Crystal	Space group	Case	Theory	Remark	Result	measured
Nb2Ni3Al	P6_3/mmc	-	GGA-PBEsol	-	elastic-constant Debye temperature TD 490.9 K	-
Pb4CdTe5	C2/m	substitutional tin impurity at the lead site (SnPb) (site 2 of 2), 1 in 12	GGA-PBEsol	-	length of lattice vector a 7.789 Å; unit-cell parameter b 4.491 Å; length of lattice vector c 18.43 Å; average distance from the impurity site to the 6 nearest atoms 3.156 Å; volumetric strain based on volume per atom -0.494 %	-
CdP2	Pna2_1	substitutional tungsten impurity at the cadmium site (WCd), 1 in 8	DFT-LDA	doubtful: it includes the strain energy of another functional's geometry	substitution energy 2.5 eV	-
Hf2GaC	R3m	substitutional silicon impurity at the gallium site (SiGa), 1 in 7	r2SCAN meta-GGA	-	DOS within ~0.4 eV of EF 0.307 states/eV per atom	-
β-Ge3N4	-	-	r2SCAN meta-GGA	-	length of lattice vector a 8.051 Å; length of lattice vector c 3.083 Å	a = 8.032, c = 3.078 Å (β)
Hf2ZrS4Te2	P-3m1	neutral tellurium antisite on the sulfur site (TeS) (next to 3 Hf), 36-atom cell	r2SCAN+D3(BJ)	-	mean outward displacement of first-shell atoms from the defect site 0.107 Å; largest atomic shift in the host crystal 0.139 Å	-
Rh4P4Se3S	R3	-	GGA-PBEsol	-	volume 16 Å^3/atom	-
Ta3Mo4	R-3m	(0001)-oriented surface, 6.5 Å film	HISS	-	DOS within ~0.2 eV of EF 0.890 states/eV per atom	-
K3Mg2ZnAs3O12	C2	-	HSE06 hybrid DFT	-	ΔE_mix vs. I-4 KMgAsO4 and I-4 KZnAsO4 -0.009 meV per atom	-
BaPtPd2Ga4	R-3m	-	SG4	-	DOS within ~0.4 eV of EF 0.397 states/eV per atom	-
YBiCl6	C2	substitutional sulfur impurity at the chlorine site (SCl) (site 2 of 3), 1 in 24	r2SCAN meta-GGA	-	calculated largest gap near EF 2.964 eV; calculated gap between the highest occupied and lowest unoccupied levels 1.128 eV	-
BaSrLa2F10	I4/mmm	-	GGA-PBEsol	-	harmonic average of the effective mass of holes over crystal directions 2.615 m₀	-
Ni6In2SnSb	P-6m2	-	HSE06 hybrid DFT	doubtful: it includes the strain energy of another functional's geometry	formation energy -0.2 eV/atom	-
AlZrTaO6	P4_2nm	-	r2SCAN+D3(BJ)-ATM	-	formation energy -3.4 eV/atom	-
RuCo2Ni3Al6	P2/m	(100)-oriented surface, 18.1 Å film	r2SCAN meta-GGA	doubtful	surface energy σ 2.1 J m-2	-
Ti2Te	I4/mmm	neutral interstitial hydrogen atom (H_i), 27-atom cell, Ti-rich	r2SCAN meta-GGA	-	formation enthalpy -0.3 eV	-